Bi3CoO7 [Ama2, #40]
functional: r²SCAN+U
energy of formation: -1.17 eV/atom

Ho3Co4Ge13 [Pm-3n]
functional: DFT (r2SCAN)
energy of formation: -0.32 eV/atom

Li4FeH6 [Im-3m, #229]
functional: DFT (r2SCAN)
energy of formation: -0.39 eV/atom

Sr2Pd4AuAs3 [P-4m2, #115]
functional: DFT (r2SCAN)
energy of formation: -0.75 eV/atom

RaZnP2O7 [P-1, #2]
functional: DFT (r2SCAN)
energy of formation: -2.60 eV/atom

FrHI4 [P-1, #2]
functional: r²SCAN+rVV10
energy of formation: -0.60 eV/atom

NiCo8S8 pentlandite
functional: DFT (r2SCAN)
energy of formation: -0.42 eV/atom

CuMgMn3O8 [C2/m, #12]
functional: r²SCAN+U
energy of formation: -1.85 eV/atom

Sr2CuO2I [R-3m, #166]
functional: DFT (r2SCAN)
energy of formation: -2.15 eV/atom

Mn5SiC [Cmcm, #63]
functional: DFT (r2SCAN)
energy of formation: -0.18 eV/atom

NiIr3Ga3 [Cmmm, #65]
functional: DFT (r2SCAN)
energy of formation: -0.31 eV/atom

Ca2Ni3Pt [R-3m, #166]
functional: DFT (r2SCAN)
energy of formation: -0.41 eV/atom

ZnAuTe2 [I-42d, #122]
functional: r²SCAN+rVV10
energy of formation: -0.17 eV/atom

LiCuGa2Se4 [I-42m, #121]
functional: DFT (r2SCAN)
energy of formation: -0.80 eV/atom

FrK4Br5 [Immm, #71]
functional: r²SCAN+rVV10
energy of formation: -1.95 eV/atom

Cu2ZnO4 [P-1, #2]
functional: DFT (r2SCAN)
energy of formation: -0.89 eV/atom

YSc2MgC [P4/mmm, #123]
functional: DFT (r2SCAN)
energy of formation: -0.36 eV/atom

SrGa4Te7 [Pmn2_1, #31]
functional: r²SCAN+rVV10
energy of formation: -0.62 eV/atom

YIrPdSi2 [I-4m2]
functional: DFT (r2SCAN)
energy of formation: -1.02 eV/atom

La2Pt3ZnSi4 [P-4m2, #115]
functional: DFT (r2SCAN)
energy of formation: -1.07 eV/atom

Ca2Ir3CuGe4 [P-4m2, #115]
functional: DFT (r2SCAN)
energy of formation: -0.57 eV/atom

Tl2PtBr2Cl4 [I4/mmm, #139]
functional: r²SCAN+rVV10
energy of formation: -0.92 eV/atom

AuGe2Te4 [P-42m, #111]
functional: r²SCAN+rVV10
energy of formation: 0.05 eV/atom

RhSn4S8 [R-3m, #166]
functional: DFT (r2SCAN)
energy of formation: -0.47 eV/atom

Sr3Pd2Ge4 [C2/m, #12]
functional: DFT (r2SCAN)
energy of formation: -0.75 eV/atom

VCr8 [I4/mmm, #139]
functional: DFT (r2SCAN)
energy of formation: 0.01 eV/atom

SrMg11Au [C2/m]
functional: DFT (r2SCAN)
energy of formation: -0.15 eV/atom

C16H15NO3S2 [P-1, #2]
functional: r²SCAN+rVV10
energy of formation: -0.14 eV/atom

BaAgIn2 [Cmcm]
functional: DFT (r2SCAN)
energy of formation: -0.45 eV/atom

BaCu5P3 [Cmcm]
functional: DFT (r2SCAN)
energy of formation: -0.42 eV/atom

CuPdO2 [Pmmm]
functional: r²SCAN+U
energy of formation: -0.71 eV/atom

IrAl4Ge [I4_1/amd, #141]
functional: DFT (r2SCAN)
energy of formation: -0.52 eV/atom